Simulation summary

DFT-r2SCAN run on In6ReO12 (R-3) finished: mean phonon frequency (In) = 163 cm-1, mean phonon frequency (Re) = 190 cm-1, mean phonon frequency (O) = 423 cm-1
DFT-r2SCAN run on BaAl2(P2O7)2 (No. 2) finished: highest phonon frequency = 1314 cm-1, highest longitudinal phonon frequency at gamma = 1314 cm-1, mean phonon frequency = 535 cm-1, Debye temperature of the mean phonon frequency = 1027 K, widest phonon gap = 123 cm-1, zero point energy = 99.6 meV/atom
DFT-r2SCAN run on Pb2TeO5 (C2/c) finished: rms displacement at 298 K (Pb, a) = 0.103 Å, rms displacement at 298 K (Pb, b) = 0.103 Å, rms displacement at 298 K (Pb, c) = 0.089 Å, rms displacement at 298 K (Te, a) = 0.078 Å, rms displacement at 298 K (Te, b) = 0.073 Å, rms displacement at 298 K (Te, c) = 0.067 Å
r2SCAN+rVV10 run on Pb2CdBr6 (No. 147) finished: rms displacement at 298 K (Pb, c) = 0.198 Å, rms displacement at 298 K (Pb, perpendicular to c) = 0.151 Å, rms displacement at 298 K (Cd, c) = 0.222 Å, rms displacement at 298 K (Cd, perpendicular to c) = 0.142 Å, rms displacement at 298 K (Br, c) = 0.179 Å, rms displacement at 298 K (Br, perpendicular to c) = 0.152 Å
r2SCAN and r2SCAN+rVV10 run on In3SiF7 (No. 8) finished: refractive indices for light polarised (at θ = 42° from z and φ = 0° from x) = 1.870, refractive indices for light polarised (along b) = 1.989, refractive indices for light polarised (at θ = 48° from z and φ = 180° from x) = 2.030
r2SCAN + SOC run on Cu2Te2Se5 (No. 12), holes (remark: The undoped crystal's own electrons and holes change the coefficient by 10 μV/K or more up to 10²¹ per cm³ at 300 K, up to 10²¹ at 600 K and up to 10²¹ at 900 K, and the second set's often at heavier doping and lower temperature too. Those values hang on the overlap, and on giving electrons and holes the same relaxation time. r2SCAN can close a real gap) finished: Seebeck coefficient at 600 K (doping 1e+18 per cm³) = 15 μV/K, Seebeck coefficient at 600 K (doping 1e+19 per cm³) = 16 μV/K, Seebeck coefficient at 600 K (doping 1e+20 per cm³) = 24 μV/K, Seebeck coefficient at 600 K (doping 1e+21 per cm³) = 52 μV/K
HSE06 + SOC run on Ca4PtO6 (No. 167), electrons finished: Seebeck coefficient at 900 K (doping 1e+18 per cm³) = -835 μV/K, Seebeck coefficient at 900 K (doping 1e+19 per cm³) = -637 μV/K, Seebeck coefficient at 900 K (doping 1e+20 per cm³) = -439 μV/K, Seebeck coefficient at 900 K (doping 1e+21 per cm³) = -241 μV/K
r2SCAN+rVV10 run on AgZnGaSe3 (No. 8) finished: mean on site force constant (Ag) = 55 N/m, mean on site force constant (Zn) = 100 N/m, mean on site force constant (Ga) = 151 N/m, mean on site force constant (Se) = 139 N/m